r2SCAN+rVV10 predicts that a free-standing (0001) film of 6 cation layers cut from hexagonal (P-3m1) La2O3 (indexed on a 3.9 × 3.9 × 6.1 Å cell, 2×2 cell, bare, doped with 1 Si for La and 1 N for O per 53 Å² cell, dopants in the outermost cation layer) (remark: not checked against measurements; includes a lasting rearrangement of the host) has a mean Δ bond vector, doped vs undoped, in cation layer 1 from the dopant-side face of 1.62 Å, a mean Δ bond vector, doped vs undoped, in cation layer 2 from the dopant-side face of 0.62 Å, a mean Δ bond vector, doped vs undoped, in cation layer 3 from the dopant-side face of 0.26 Å, a mean Δ bond vector, doped vs undoped, in cation layer 4 from the dopant-side face of 0.05 Å, a mean Δ bond vector, doped vs undoped, in cation layer 5 from the dopant-side face of 0.02 Å and a mean Δ bond vector, doped vs undoped, in cation layer 6 from the dopant-side face of 0.02 Å.
HSE06 on r2SCAN+rVV10 geometries gives antipolar o-ZrO$_{2}$ (Pbca) with 3.12% Zn cation substitution compensated by 1.56% vacancies on the O sublattice (in-plane lattice fixed to the polar phase's (001) plane at 0% biaxial strain, most stable orientation of this phase, one Zr$_{31}$ZnO$_{63}$ special quasirandom structure) (remark: not checked against measurements) a highest occupied energy level vs. that of the ferroelectric Pca2_1 film, aligned on the anions of -0.10 eV and a conduction band minimum relative to that of the polar Pca21 film (aligned at the anions) of -0.03 eV.
rev-vdW-DF2 gives the SiH$_{3}$Cl* → SiH$_{3}$* + Cl* elementary reaction on Si-terminated PtSi ((011) facet, axes b < a < c) with an Pt precoverage of 17.7 per nm² (1.58 nm² of surface per periodic cell) (remark: this method missed its lab check on clean surfaces' barriers; the path may rise further; only an estimate, as no saddle converged; further bonds break past the saddle; the top lies below the separated reactants or products) an E$_{a}$,app (from the gas-phase reactant) of -0.60 eV.
HSE06 predicts that interstitial N near the interface of SiO2 on Si3N4 (1.3 Å into the amorphous Si3N4 from interface 1, bonded to 1 N + 1 Si at charge +1, bonded to 1 N + 2 Si at charge -1) (remark: one site in one model; this method missed its lab check; includes rebonding) has a vertical transition level relative to the a-Si$_{3}$N$_{4}$ valence band maximum, q = 0 → -1 of 3.98 eV, a reorganisation energy released in charge state -1 after vertical charge transition from 0 of 1.29 eV, a vertical transition level relative to the a-Si$_{3}$N$_{4}$ valence band maximum, q = -1 → 0 of 1.00 eV, a reorganisation energy released in charge state 0 after vertical charge transition from -1 of 1.69 eV and a configuration-coordinate difference ΔQ between the 0 and -1 charge states of 3.3 amu^½ Å.
HSE06 ΔSCF on r2SCAN+rVV10 geometries gives a surface Zr atom (bonded to 6 O, and to O of the adsorbate; 1.4 Å below the adsorbate-free surface's top heavy atom; one of 2 alike) beside intact adsorbed O3 on bare ($\bar{1}$11) surface of monoclinic ZrO$_{2}$ (at a coverage of 0.75/nm²) (remark: its lab check passed, but had no case like this; its calibration, in a metal, may not carry over; less sure for a transition metal in a compound) a Zr 3d5/2 core-level binding energy (CLBE, from the surface's pre-adsorption vacuum level, aligned to one measured peak) of 186.74 eV.
r2SCAN+rVV10 gives the reaction Si-O-H* + SiCl4 → Si-O-SiCl3* + HCl (next cycle's ligand exchange; following O-H* + SiCl4 → O-SiCl3* + HCl and then O-SiCl3* + H2O → O-SiCl2(OH)* + HCl and then O-SiCl2(OH)* + H2O → O-SiCl(OH)2* + HCl and then O-SiCl(OH)2* + H2O → O-Si(OH)3* + HCl; the grafted Si is bonded to one O of the surface) on α-cristobalite SiO2(101) with 4.9 single silanols per nm² (1.63 nm² cell) a d(Si–O) of the new bond in the product of 1.60 Å and a d(H–O) of the new bond in the product of 0.96 Å.
LDA predicts that polar orthorhombic (Pca21) Hf$_{0.5}$Zr$_{0.5}$O$_{2}$ with Y on 6.25% of the cation sites and W on 3.12% of the cation sites (no applied stress, one quasirandom Zr$_{15}$Hf$_{14}$Y$_{2}$WO$_{64}$ supercell, single-domain homogeneous reversal by way of the T phase (P4_2/nmc)) (remark: not checked against measurements) has an energy barrier to polarisation reversal, ΔE$_{b}$ of 45.9 meV per formula unit, an energy difference between the reversed and initial states at fixed dopant positions of -5.5 meV per formula unit and a c-axis spontaneous polarization, half the polarization change on switching of 55.6 μC/cm².
LDA predicts that a 6-layer MoS$_{2}$ polytype stacked AbA CaC BcB CaC AbA BcB (anion sites in capitals, lettered from the bottom) (sites labeled bottom to top, uppercase for anions and lowercase for cations) (remark: not checked against measurements) has a VBM relative to the vacuum level above of -5.532 eV and an E$_{CBM}$ − E$_{vac}$ (top side) of -4.792 eV.
r2SCAN+rVV10 predicts that the H$_{2}$/β-Si$_{3}$N$_{4}$(0001) adsorption system, bare surface (coverage 0.67 per nm², reacted: split into H (on N) and H (on Si), 1 H-H bond opened) (remark: the surface is metastable, as it has a lower form) has a summed Bader charge over the original adsorbate atoms of -0.27 e and a change in vacuum level on adsorption of -0.13 eV.
LAK on r2SCAN geometries predicts that an O atom (bonded to 3 Ga at 1.87 to 2.07 Å) in amorphous Ga-Zn-O with Ga:Zn = 5:1 (melt-quench model no. 6, without defects) (remark: such values missed their lab check; a learned potential made the glass) has a ¹⁷O NMR quadrupolar coupling parameter C_Q of 3.71 MHz.
HSE06 predicts that an O atom (bonded to 4 Zr at 2.08 to 2.40 Å; 2.6 Å from the defect's centre; 6.0 Å into the amorphous ZrO2 from the interface) at an O vacancy (charge +2; 5.7 Å into the amorphous ZrO2 from the interface) in a stack of amorphous ZrO$_{2}$ film on amorphous Al$_{2}$O$_{3}$ (remark: one small model of the interface; includes a wider rearrangement of the stack) has a ground-state intrinsic atomic orbital charge q$_{IAO}$ of O of -0.81 e.
r2SCAN+rVV10 predicts that Sc/V co-doped tetragonal HfO$_{2}$ (P42/nmc) with 6.25% Sc and 6.25% V on the cation sites (fully relaxed Hf$_{28}$Sc$_{2}$V$_{2}$O$_{64}$ supercell, one special quasi-random structure) (remark: the tetragonal cell is distorted, and is tetragonal only on average) has a Bader charge of Sc (average) of 2.14 e, a Bader charge of Hf (average) of 2.74 e, a Bader charge of V (average) of 2.33 e and a Bader charge of O (average) of -1.34 e.
PBEsol ΔSCF on r2SCAN+rVV10 geometries predicts that an N atom (in C8H24N4Ta; bonded to 2 C and Ta, and to In of the surface) of the adsorbed product of the step O-H* + Ta(NMe2)5 → O-Ta(NMe2)4* + HNMe2 on bixbyite (Ia-3) In$_{2}$O$_{3}$ with a hydroxylated (111) face carrying bridging OH at an areal density of 3.4 nm⁻² (at a coverage of 0.56/nm²) (remark: not checked against measurements; the product may have lower forms) has a N 1s core-level shift vs. N bonded to 2 C and Ta in gas-phase Ta(NMe2)5, averaged over 5 such atoms of -0.64 eV.
harmonic transition-state theory on optB88-vdW//rev-vdW-DF2 gives the reaction Rh(CH2CHCH2)2* → Rh(CH2CHCH2)(CH2CHCH)* + H* on Rh(100) (remark: the same calculation in rev-vdW-DF2 missed its lab check on barriers) a log10 k$_{f}$(200 °C) in s⁻¹ of 9.4, a log10 k$_{f}$(300 °C) in s⁻¹ of 10.1, a log10 k$_{f}$(400 °C) in s⁻¹ of 10.6 and a log10 of the reverse rate coefficient in s⁻¹ per surface site at 300 °C, for unit coverages of the reacting species of 6.9.
LAK on r2SCAN geometries gives an O atom (bonded to 1 In and 3 Zn; 3.97 Å from the defect) at interstitial H (charge -1; as a hydroxyl; nearest metals Zn at 2.5 Å, In at 2.5 Å, Zn at 2.6 Å, In at 2.7 Å and Zn at 2.7 Å) in amorphous In-Zn-O with In:Zn = 1:3 (remark: such values missed their lab check; a learned potential made the glass; it may ionize in a larger cell; metals trap two of the electrons, and in HSE06 such forms are almost never as stable as charge +1) a ¹⁷O NMR quadrupolar coupling parameter C_Q of -2.49 MHz.
r2SCAN predicts that Zr substituting for W in amorphous W$_{50}$Si$_{20}$N$_{30}$ (unweighted average over sites) (remark: not checked against measurements; a learned potential made the glass; some hops end in hardly any well; some hops differ from the host atom's; sites were chosen for an easy hop of the host's atom) has a vacancy-hop activation energy relative to W self-diffusion (migration barrier difference minus binding energy) of -1.41 eV.